Simulation summary

With r²SCAN, we obtain for Cr3 In1 Se3 (P6_3/m) a T_MFA of 838 K and a Θ_CW of -1280 K.
With r2SCAN+rVV10, we obtain for a film of cubic TiC(100) on tetragonal NbAs(001) (remark: the work of separation and contact potential missed their lab checks) a separation work of 1.58 J/m^2 and a work function of TiC minus that of NbAs of 0.20 eV.
Calculations on a vacancy on the silver sublattice in Ag1 Hf1 K1 Se1 Te2 (P2_1/m) with DD-RSH-CAM yield a (0/+1) level relative to the valence band maximum of 0.01 eV, a (0/+1) level's depth below the conduction band minimum of 0.78 eV, a (-1/0) level relative to the valence band maximum of 0.04 eV and a (-1/0) level's depth below the conduction band minimum of 0.75 eV.
Calculations on Lu vacancy in scheelite-type LuVO4 (I41/a) with r2SCAN with HSE06 band edges (remark: further charges may be stable) yield a ZPL energy for electron capture by the +1 charge state of 2.33 eV.
Calculations on the CuZn(110)/1L BiOI junction with r2SCAN+rVV10 with HSE06 band edges (remark: this method failed a lab check: a barrier's change between two contacts, against spectra) yield an n-SBH of -0.408 eV.
With r2SCAN with spin–orbit coupling, we obtain for Ag1 Br4 Cs1 Mn1 (P2_1/m) a m_orb(Mn) for M ∥ b of 0.015 Bohr magnetons and a m_orb(Mn) for M ∥ [1 0 −0.19] of 0.013 Bohr magnetons.
Calculations on SrCaBiF2 (I4mm) with r²SCAN yield a luminous transmittance of a 10 nm thick film of 82 %.
With r²SCAN, we obtain for Al2 Ca2 Sr1 (C2/m) a principal EFG component V_zz at the Sr site of 6.09 ×10²¹ V/m², an EFG asymmetry parameter η at the Sr site of 0.46, a Sr NQCC (absolute value) of 44.9 MHz, a maximum strontium nuclear quadrupole resonance (NQR) frequency of 7.36 MHz, a principal EFG component V_zz at the Ca site of 2.96 ×10²¹ V/m² and an EFG asymmetry parameter η at the Ca site of 0.64.
With r²SCAN, we obtain for O12 Rb2 Si4 U1 (P-1) (at a temperature of 300 K) a 100 × τ_4ph⁻¹/τ_total⁻¹ for heat-carrying modes of 13 and a tunnelling contribution as a percentage of thermal conductivity of 48.
Calculations on Mn3 Ni1 (P6_3/mmc) with r2SCAN with spin–orbit coupling yield a m_orb(Mn) for M ∥ b of 0.010 Bohr magnetons and a m_L(Mn) with spins along the c direction of 0.010 Bohr magnetons.
With r²SCAN, we obtain for Ag1 F5 Rb2 (P4/mmm) a distance to the convex hull of 18 meV per atom.
Calculations on Cd1 Te2 Zn1 (P-4m2) with r2SCAN+rVV10 yield a mean linear expansion coefficient α at 1000 K of 7.5 ppm/K and a mean linear expansion coefficient α at 1300 K of 7.5 ppm/K.
Calculations on Al1 Ga2 Sr8 (C2/m) with r²SCAN yield an Al NQCC (absolute value) of 3.64 MHz and a maximum aluminum nuclear quadrupole resonance (NQR) frequency of 1.06 MHz.
Calculations on C1 Cu1 Nb3 (Cmcm) with r²SCAN yield a distance to the convex hull of 70 meV per atom.
Calculations on 197Au Mössbauer spectroscopy of Au1 Cl1 Cs4 H2 (P2/m) with r2SCAN+rVV10 yield an Au Mössbauer ΔE_Q of 0.22 mm/s, a principal EFG component V_zz at the Au site of 2.01 ×10²¹ V/m² and an EFG asymmetry parameter η at the Au site of 0.48.
Calculations on Cu2 Ge1 Hg1 S2 Te2 (Fmm2) with HSE06 with spin–orbit coupling yield a thermoelectric power of the undoped crystal parallel to the a axis at 300 K of -74 μV K⁻¹, a thermoelectric power of the undoped crystal parallel to the a axis at 600 K of -48 μV K⁻¹, a thermoelectric power of the undoped crystal parallel to the a axis at 900 K of -30 μV K⁻¹, a S_b (undoped, 300 K) of -566 μV K⁻¹, a S_b (undoped, 600 K) of -365 μV K⁻¹ and a S_b (undoped, 900 K) of -280 μV K⁻¹.
Calculations on holes in K2TeS3 (P21/c) with r2SCAN with spin–orbit coupling (remark: The holes are so heavy that they may hop rather than move in bands, which the calculation assumes) yield a maximum PF/τ at 600 K of 4.1 ×10¹⁰ W/(m K² s) and a maximum PF/τ at 900 K of 4.6 ×10¹⁰ W/(m K² s).
With r²SCAN, we obtain for La1 Pt2 Y2 (P4/mbm) a principal EFG component V_zz at the Pt site of -19.3 ×10²¹ V/m² and an EFG asymmetry parameter η at the Pt site of 0.88.
Calculations on Ir1 K1 O6 Pu1 (Imma) with r2SCAN+U yield a principal EFG component V_zz at the Ir site of -10.1 ×10²¹ V/m² and an EFG asymmetry parameter η at the Ir site of 0.12.
Calculations on Nb2Mn3Ni (P63/mmc) with r2SCAN with spin–orbit coupling yield a m_L(Nb) with spins along the c direction of -0.001 Bohr magnetons, a m_L(Mn) with spins along the c direction of 0.004 Bohr magnetons, an orbital moment μ_L of Nb for spins parallel to the a axis of 0.002 Bohr magnetons and an orbital moment μ_L of Mn for spins parallel to the a axis of 0.005 Bohr magnetons.
With r²SCAN, we obtain for Ca2 Sr1 Zn1 (Immm) a nearest-neighbour bond length d(Ca–Zn) of 3.09 angstrom and a nearest-neighbour bond length d(Sr–Zn) of 3.57 angstrom.
With r²SCAN, we obtain for NiPd4Au (Pmmm) a principal EFG component V_zz at the Ni site of -2.39 ×10²¹ V/m², an EFG asymmetry parameter η at the Ni site of 0.85, a Ni NQCC (absolute value) of 9.38 MHz, a maximum nickel nuclear quadrupole resonance (NQR) frequency of 5.22 MHz, a principal EFG component V_zz at the Au site of -2.70 ×10²¹ V/m² and an EFG asymmetry parameter η at the Au site of 0.62.
Calculations on vacancy-ordered double perovskite Cs2PdI6 with HSE06 with spin–orbit coupling yield a σ/τ (undoped, 300 K) of 0.0015 ×10¹⁸ per Ω m s, a σ/τ (undoped, 600 K) of 0.21 ×10¹⁸ per Ω m s and a σ/τ (undoped, 900 K) of 1.4 ×10¹⁸ per Ω m s.
Calculations on Fe1 Hf1 Si1 (Pnma) with r²SCAN yield a spin-wave stiffness coefficient of 702 meV Å² and an A_ex of 13 pJ/m.